DFT results

HfSeTe (space group Cm), freestanding sheet, 1-layer-thick film
functional: rVV10
average DOS within approximately ±0.2 eV of the Fermi level: 0.207 states/eV per atom

B2F2O3Pb (space group P31m)
functional: LDA
directionally averaged hole effective mass (harmonic mean): 1.701 m₀